Compound & Theory & Remark & Bond cleavage energy at 0 K [eV] \\
\hline
unimolecular decomposition of AlF2(g) to AlF(g) and F(g) & CCSD(T)//ωB97X-D3(BJ) & not checked against measurements & 4.53 \\
the gas-phase dissociation ZrMe(OMe) → Zr(OMe) + CH3 & CCSD(T)//ωB97X-D3(BJ) & not checked against measurements; a ground state's spin is unsure & 2.61 \\